Calculated properties

α-Al2O3 in R-3c, Ge on Al's site next to Zn on Al's site, charge 0, atom: Ge with 6 O at 1.89 to 1.91 Å, part of the defect by r2SCAN ΔSCF (remark: such values missed their lab check) => core-level Ge 2p binding-energy shift (relative to Ge on Al's site at charge +1) -0.68 eV, initial-state part of the Ge 2p shift (relative to Ge on Al's site at charge +1) -0.70 eV, final-state (screening) part of the Ge 2p shift (relative to Ge on Al's site at charge +1) 0.02 eV
tetragonal (P42/nmc) HfO2 co-doped with 3.12 at.% Mg and 6.25 at.% Nb (cation basis), stress-free, one quasi-random Hf29Nb2MgO64 cell by PBEsol (remark: not checked against measurements) => shortest edge of the pseudocubic cell 5.039 Å, middle edge of the pseudocubic cell 5.042 Å, longest edge of the pseudocubic cell 5.177 Å
addition MoOCl4(g) + HF(g) → Mo(OH)Cl4F(g) by r2SCAN-D4//ωB97X-D3(BJ) (remark: not checked against measurements) => activation enthalpy at 298 K (from separated reactants, singlet path) 74.2 kJ/mol
ordered Hf0.5Zr0.5O2 in Pc, La–vacancy complex (LaHf–VO), polar orthorhombic phase, Hf and Zr in alternate (001) planes, charge 0, spin 1/2, on the O site with 2 Hf and 1 Zr at a mean 2.11 Å, about C1 symmetry, nucleus: O with 2 Hf at 2.08 to 2.33 Å and 2 Zr at 2.17 to 2.23 Å, 2.23 Å from the atom with the most spin by DD-PBE0 on HSE06 geometries (remark: the sign means little, as η is near 1) => quadrupole coupling eQVzz/h of ¹⁷O -0.94 MHz
the aqueous oxidation of the Si-H bond of Si(OSiH3)2(SiH3)-H (a cluster model of silicon's native oxide) by H2O2 with HF, 3 further explicit waters, etchant at 1 mol/L, its parts already together, an alternative to the lowest path found, one-step oxidation by r2SCAN-D4/SMD//B3LYP-D4 (remark: this method missed its lab check) => Gibbs energy barrier at 25 °C (largest rise from the reactants or any minimum reached first) 87.8 kJ/mol
bixbyite yttrium sesquioxide, N–N complex (NO–NO), charge +3, spin 1/2, about C1 symmetry, nucleus: O with 4 Y at 2.28 to 2.31 Å, 3.66 Å from the atom with the most spin by HSE06 => principal ¹⁷O hyperfine value (smallest in size) -1.37 MHz, principal ¹⁷O hyperfine value (middle in size) -1.40 MHz, principal ¹⁷O hyperfine value (largest in size) -8.73 MHz, core-polarization part of the isotropic ¹⁷O hyperfine coupling 1.88 MHz
ruthenium monoaluminide (RuAl) in Pm-3m, freestanding 4.01 nm thick membrane with (110) surface orientation, made, 19 atomic layers by r2SCAN (remark: not checked against measurements) => excess energy over the bulk crystal (0 K) 0.101 eV/atom, excess energy per nominal surface area (0 K) 2.45 J/m²
gaseous Al(acac), name: (acetylacetonato)aluminium by binary-encounter-Bethe (BEB) theory on G0W0 levels//ωB97X-D3(BJ) (remark: not checked against measurements) => total electron-impact ionization cross section at 50 eV 17.9 Å², total electron-impact ionization cross section at 70 eV 18.8 Å², total electron-impact ionization cross section at 100 eV 18.2 Å², total electron-impact ionization cross section at 200 eV 14.5 Å², total electron-impact ionization cross section at 500 eV 8.52 Å², total electron-impact ionization cross section at 1000 eV 5.17 Å²